According to PBEsol, CdAs2 [I4122] (-1% biaxial strain in the (001) plane) has an energy relative to the unstrained cell of 1.075 meV/atom and a mean in-plane stress, positive in tension of -0.596 GPa.

According to PET-OMat-S (machine-learned potential), ordered Ge0.5Si0.5O2 [#4] ((100) biaxial strain, ε = -3.6%) has an energy relative to the unstrained cell of 6.316 meV/atom and a mean in-plane stress, positive in tension of -1.886 GPa.